Computed values

At the HSE06 level, a Ga-site vacancy paired with H in an interstitial position (V_Ga–Hᵢ) in alpha-GaN (charge -1, spin 1/2, about C1 symmetry, nucleus: Ga with 4 N at 1.92 to 1.95 Å, 1.94 Å from the atom with the most spin) (remark: the sign means little, as η is near 1) shows a quadrupole coupling eQVzz/h of ⁶⁹Ga of 11.1 MHz and a field-gradient asymmetry η of 0.90.
At the r2SCAN on HSE06 geometries level, interstitial O next to interstitial O in β-Ga2O3 (C2/m) (charge -1, spin 1/2, about Ci symmetry, nucleus: Ga with 6 O at 1.93 to 2.13 Å, 2.6 Å from the atom with the most spin, mean of 2 alike) (remark: this charge is never the stable one) shows a quadrupole coupling eQVzz/h of ⁶⁹Ga of 14.2 MHz and a net spin on the atom (in its Voronoi cell) of -0.002 electrons.